Q: What does optB88-vdW//rev-vdW-DF2 give for SiH3F adsorbed on the Si-terminated TaSi2(10-12) surface (remark: the same calculation in rev-vdW-DF2 missed its lab check on binding energies; some starts fell apart, so it may be short-lived)?
A: The harmonic Gibbs free energy of adsorption at 10 Pa and 200 °C is 0.41 eV, the harmonic Gibbs free energy of adsorption at 10 Pa and 300 °C is 0.66 eV and the harmonic Gibbs free energy of adsorption at 10 Pa and 400 °C is 0.92 eV.

Q: What does rev-vdW-DF2 give for BCl3 adsorbed on the Rh (111) facet (remark: this method missed its lab check on binding energies)?
A: The harmonic Gibbs free energy of adsorption at 10 Pa and 200 °C is -0.18 eV, the harmonic Gibbs free energy of adsorption at 10 Pa and 300 °C is 0.06 eV and the harmonic Gibbs free energy of adsorption at 10 Pa and 400 °C is 0.30 eV.

Task: estimate the r²SCAN+rVV10//rev-vdW-DF2 result for CH3C(CH2)CH3 adsorbed on Ru(0001) (remark: the same calculation in rev-vdW-DF2 missed its lab check on binding energies).
Answer: harmonic Gibbs free energy of adsorption at 10 Pa and 200 °C -0.54 eV, harmonic Gibbs free energy of adsorption at 10 Pa and 300 °C -0.26 eV and harmonic Gibbs free energy of adsorption at 10 Pa and 400 °C 0.01 eV

Q: What does optB88-vdW//rev-vdW-DF2 give for Si2H6 adsorbed on Si-terminated PtSi(011) (axes b < a < c) (remark: the same calculation in rev-vdW-DF2 missed its lab check on binding energies)?
A: The harmonic Gibbs free energy of adsorption at 10 Pa and 200 °C is 0.62 eV, the harmonic Gibbs free energy of adsorption at 10 Pa and 300 °C is 0.83 eV and the harmonic Gibbs free energy of adsorption at 10 Pa and 400 °C is 1.04 eV.

Task: estimate the rev-vdW-DF2 result for the C(CH2CH3)CH2CH2CHCHCH ring adsorbed on Mo(111) (remark: this method missed its lab check on binding energies).
Answer: harmonic Gibbs free energy of adsorption at 10 Pa and 200 °C -1.21 eV, harmonic Gibbs free energy of adsorption at 10 Pa and 300 °C -0.91 eV and harmonic Gibbs free energy of adsorption at 10 Pa and 400 °C -0.61 eV

Q: What does optB88-vdW//rev-vdW-DF2 give for Al(N(CH3)2)Cl2* on Al/Sc-terminated Al3Sc(111) (remark: the same calculation in rev-vdW-DF2 missed its lab check on binding energies)?
A: The harmonic Gibbs free energy of adsorption at 10 Pa and 200 °C is -0.69 eV, the harmonic Gibbs free energy of adsorption at 10 Pa and 300 °C is -0.41 eV and the harmonic Gibbs free energy of adsorption at 10 Pa and 400 °C is -0.13 eV.

Task: estimate the optB88-vdW//rev-vdW-DF2 result for Zn(C2H5)(acac)/Ni(111) (acac: acetylacetonate) (remark: the same calculation in rev-vdW-DF2 missed its lab check on binding energies; some starts fell apart, so it may be short-lived).
Answer: harmonic Gibbs free energy of adsorption at 10 Pa and 200 °C -0.52 eV, harmonic Gibbs free energy of adsorption at 10 Pa and 300 °C -0.20 eV and harmonic Gibbs free energy of adsorption at 10 Pa and 400 °C 0.11 eV

Task: estimate the optB88-vdW//rev-vdW-DF2 result for adsorbed AlCp(CH3CH(CH2)CH3)2 on the Al–Ni-terminated (110) surface of NiAl (remark: the same calculation in rev-vdW-DF2 missed its lab check on binding energies; some starts fell apart, so it may be short-lived).
Answer: harmonic Gibbs free energy of adsorption at 10 Pa and 200 °C 0.24 eV, harmonic Gibbs free energy of adsorption at 10 Pa and 300 °C 0.54 eV and harmonic Gibbs free energy of adsorption at 10 Pa and 400 °C 0.84 eV